DFT results

Task: estimate the r2SCAN (relaxing) result for the S-substituted Cu Σ3(110) twist grain boundary (loose site).
Answer: segregation energy per defect -0.613 eV, boundary energy 0.464 J/m², excess volume 0.865 Å and specific resistance 0.6718 fΩ m²

Q: What does PET-MAD (a learned potential) give for a Σ3(112) grain boundary in W with S in hole 1, in a 4-fold cell?
A: The segregation energy per defect is 0.434 eV and the excess volume is 0.301 Å.